Calculated properties

formula  space group  functional  result
Ba2InSnS5  Cmc21  r2SCAN+rVV10  elastic constant (C11) 101 GPa; elastic constant (C12) 33.7 GPa; elastic constant (C13) 31.8 GPa; elastic constant (C22) 55.1 GPa; elastic constant (C23) 27.8 GPa; elastic constant (C33) 58.0 GPa
triclinic C₂₀H₁₄MnO₁₀  P1̄, no. 2  r2SCAN+rVV10  elastic constant (C24) 0.0 GPa; elastic constant (C25) -2.0 GPa; elastic constant (C26) 5.0 GPa; elastic constant (C34) -6.6 GPa; elastic constant (C35) -13.0 GPa; elastic constant (C36) 5.1 GPa
Mg6Sn2N  Fm-3m  DFT (r2SCAN)  elastic constant (C11) 90.0 GPa; elastic constant (C12) 43.0 GPa; elastic constant (C44) 41.3 GPa
monoclinic TiTaTe₄  P2/m, no. 10  r2SCAN+rVV10  elastic constant (C11) 95.0 GPa; elastic constant (C12) 21.9 GPa; elastic constant (C13) 13.5 GPa; elastic constant (C22) 98.0 GPa; elastic constant (C23) 13.6 GPa; elastic constant (C33) 37.1 GPa
monoclinic BaFe₄InO₇  P2₁, no. 4  r2SCAN+U  elastic constant (C11) 174 GPa; elastic constant (C12) 105 GPa; elastic constant (C13) 79.4 GPa; elastic constant (C22) 173 GPa; elastic constant (C23) 111 GPa; elastic constant (C33) 166 GPa
orthorhombic Cs₃AuGe₄  Pmmn, no. 59  DFT (r2SCAN)  elastic constant (C44) 6.1 GPa; elastic constant (C55) 7.3 GPa; elastic constant (C66) 6.5 GPa
monoclinic Sc₄Pt₂Ga₅  P2/m, no. 10  DFT (r2SCAN)  elastic constant (C44) 59.8 GPa; elastic constant (C55) 46.6 GPa; elastic constant (C66) 52.3 GPa; elastic constant (C15) -9.5 GPa; elastic constant (C25) 0.2 GPa; elastic constant (C35) 4.4 GPa
tetragonal Sr₂YRh₄Sb₃  P4̄m2, no. 115  DFT (r2SCAN)  elastic constant (C11) 138 GPa; elastic constant (C12) 62.8 GPa; elastic constant (C13) 85.4 GPa; elastic constant (C33) 146 GPa; elastic constant (C44) 29.7 GPa; elastic constant (C66) 39.3 GPa
triclinic BaFe₂(PO₄)₂  P1, no. 1  r2SCAN+U  elastic constant (C24) 5.9 GPa; elastic constant (C25) 2.1 GPa; elastic constant (C26) -2.0 GPa; elastic constant (C34) 0.6 GPa; elastic constant (C35) 2.0 GPa; elastic constant (C36) -0.5 GPa
monoclinic Ca₂Te₃O₈  C2/c, no. 15  DFT (r2SCAN)  elastic constant (C46) -2.3 GPa
LaRh2GeBi  P4/nmm  DFT (r2SCAN)  elastic constant (C11) 177 GPa; elastic constant (C12) 74.7 GPa; elastic constant (C13) 99.0 GPa; elastic constant (C33) 166 GPa; elastic constant (C44) 44.2 GPa; elastic constant (C66) 20.6 GPa
MoP3O9  Cc  r2SCAN+U  elastic constant (C46) 9.4 GPa
orthorhombic ZrNiSi  Pnma, no. 62  DFT (r2SCAN)  elastic constant (C11) 304 GPa; elastic constant (C12) 107 GPa; elastic constant (C13) 97.0 GPa; elastic constant (C22) 286 GPa; elastic constant (C23) 130 GPa; elastic constant (C33) 297 GPa
FeSnRuO6  P42nm  r2SCAN+U  elastic constant (C11) 251 GPa; elastic constant (C12) 188 GPa; elastic constant (C13) 154 GPa; elastic constant (C33) 437 GPa; elastic constant (C44) 102 GPa; elastic constant (C66) 193 GPa
monoclinic CeTa₃O₉  C2/m, no. 12  r2SCAN+U  elastic constant (C46) -9.4 GPa
Hf6SnSb  Pm-3  DFT (r2SCAN)  elastic constant (C11) 236 GPa; elastic constant (C12) 58.0 GPa; elastic constant (C44) 18.8 GPa